{"formula": "PbGePAs", "sg": "R3m", "xc": "HSE06@PBE", "theoretical bandgap energy [eV]": 0.8}
{"formula": "MgZn3O4", "sg": "P-43m", "xc": "DFT-PBE", "directionally averaged hole effective mass (harmonic mean) [m_0]": 0.623}